First-principles data

Within mBEEF, the (11$\bar{2}$0) face of barium strontium palladium phosphide BaSrPd$_2$P$_2$ in P$\bar{3}$m1 (8.3 Å thick film) is found to have a density of states within about 0.2 eV of the Fermi energy of 0.609 states/eV per atom.
Fe3Al2B2 in Cmmm was studied in PBEsol, where its density of states within about 0.2 eV of the Fermi energy equals 0.613 states/eV per atom, its spin polarisation near the Fermi level equals 12.40 %, its G$_{Hill}$ equals 128.9 GPa, its polycrystalline Young's modulus (Hill) equals 319.4 GPa, its maximum site-projected spin moment equals 1.009 μB and its Poisson's ratio ν$_H$ in the Hill approximation equals 0.239.